DFT results

With r²SCAN+D3(BJ), we obtain for the neutral point defect H_i in W2SeTe3 (space group Pm) (24-atom supercell, referenced to the pure elements) a defect formation enthalpy ΔH_f of 0.72 eV.
Calculations on a neutral Mg-on-Zn antisite in MgZnO2 (space group P3m1) (36-atom cell, from the pure elements) with DFT-PBE (remark: doubtful: it includes the strain energy of another functional's geometry) yield a defect formation enthalpy ΔH_f of -2.10 eV.
With DFT-r2SCAN, we obtain for the neutral point defect S_Cu in CuCrS2 (space group R3m) (biaxially strained by +3% in the (0001) plane, supercell of 28 atoms, pure-element chemical potentials) (remark: doubtful: it includes the strain energy of another functional's geometry) a defect formation enthalpy ΔH_f of 2.19 eV.
With PET-OMat-S (machine-learned potential), we obtain for a neutral As vacancy (next to 1 Ga and 3 In) in In2GaPAs2 (space group Cm) (36-atom cell, from the pure elements) a defect formation enthalpy ΔH_f of 2.14 eV.
With MACE-MPA-0 (machine-learned potential), we obtain for the neutral point defect V_Ga (site 4 of 4) in Ga2AlN3 (space group P3m1) (48-atom supercell, referenced to the pure elements) a defect formation enthalpy ΔH_f of 6.14 eV.
Calculations on the neutral point defect V_Sn in SnSi3 (space group R3m) (supercell of 28 atoms, under tin-rich conditions) with DFT-PBE (remark: doubtful: it includes the strain energy of another functional's geometry) yield a defect formation enthalpy ΔH_f of 1.84 eV.
Calculations on the neutral point defect V_O in NaCuO (space group I4/mmm) (36-atom supercell, referenced to the pure elements) with PBE+D3(BJ) (remark: doubtful: it includes the strain energy of another functional's geometry) yield a defect formation enthalpy ΔH_f of 4.05 eV.
Calculations on a neutral Se-on-Hg antisite (next to 4 Te) in Hg2ZnSeTe2 (space group Imm2) (30-atom cell, from the pure elements) with DFT-PBEsol yield a defect formation enthalpy ΔH_f of 1.52 eV.
With DFT-PBE, we obtain for a neutral Ga-on-Sc antisite in Sc2InGaO6 (space group P-3m1) (30-atom cell, from the pure elements) (remark: doubtful: it includes the strain energy of another functional's geometry) a defect formation enthalpy ΔH_f of 3.71 eV.
With DFT-PBE, we obtain for a neutral H interstitial in hcp Mg (space group P63/mmc) (36-atom cell, from the pure elements) a defect formation enthalpy ΔH_f of 0.11 eV.
With DFT-PBEsol, we obtain for the neutral point defect V_Co (4-fold site) in Co3S4 (space group I4_1/amd) (supercell of 28 atoms, under cobalt-rich conditions) a defect formation enthalpy ΔH_f of 1.59 eV.
Calculations on the neutral point defect Cu_i in CuHfTiSb3 (space group Pmm2) (24-atom supercell, referenced to the pure elements) with DFT-PBEsol yield a defect formation enthalpy ΔH_f of 0.57 eV.
Calculations on the neutral point defect V_Hf in ZrHfO4 (space group I-4m2) (30-atom supercell, referenced to the pure elements) with DFT-PBEsol yield a defect formation enthalpy ΔH_f of 18.32 eV.
With DFT-PBE, we obtain for a neutral O interstitial in Ga2Al2N2AsP (space group P2) (32-atom cell, from the pure elements) a defect formation enthalpy ΔH_f of -1.10 eV.
Calculations on the neutral point defect V_Te (site 4 of 4) in SnGe4SeTe4 (space group Cm) (30-atom supercell, referenced to the pure elements) with optB88-vdW (remark: doubtful: it includes the strain energy of another functional's geometry) yield a defect formation enthalpy ΔH_f of 2.27 eV.
With DFT-PBEsol, we obtain for the neutral point defect V_O (site 2 of 8) in Mg2GaAl3O8 (space group Cm) (28-atom supercell, referenced to the pure elements) a defect formation enthalpy ΔH_f of 4.55 eV.
Calculations on the neutral point defect V_Li in Li2SnN2 (space group P-3m1) (45-atom supercell, referenced to the pure elements) with AM05 yield a defect formation enthalpy ΔH_f of 2.25 eV.
With DFT-r2SCAN, we obtain for the neutral point defect Ir_W in IrWO5 (space group Amm2) (28-atom supercell, referenced to the pure elements) a defect formation enthalpy ΔH_f of 5.59 eV.
With DFT-PBE, we obtain for the neutral point defect V_Pb in alpha-PbO (supercell of 32 atoms, under lead-rich conditions) (remark: doubtful: it includes the strain energy of another functional's geometry) a defect formation enthalpy ΔH_f of 3.93 eV.
With DFT-PBEsol, we obtain for the neutral point defect Ni_Li (next to 4 In and 4 Li) in Li2NiIn (space group F-43m) (32-atom supercell, referenced to the pure elements) a defect formation enthalpy ΔH_f of 0.28 eV.
Calculations on the neutral point defect V_As (site 4 of 5) in Ga4AlAs5 (space group R3m) (40-atom supercell, referenced to the pure elements) with PET-OMat-S+D3(BJ) (machine-learned potential) yield a defect formation enthalpy ΔH_f of 3.51 eV.
Calculations on the neutral point defect Sb_Ti in TiSb2 (space group I4/mcm) (supercell of 24 atoms, under antimony-rich conditions) with PET-OMAD-S (machine-learned potential) yield a defect formation enthalpy ΔH_f of 1.40 eV.
With PBE+D3(BJ), we obtain for the neutral point defect Se_Ge in Sn2GeSSe5 (space group P1) (36-atom supercell, referenced to the pure elements) a defect formation enthalpy ΔH_f of 0.82 eV.
Calculations on a neutral Rh-on-Pt antisite in RhPt (space group R-3m) (32-atom cell, Rh-rich) with DFT-PBEsol yield a defect formation enthalpy ΔH_f of -0.07 eV.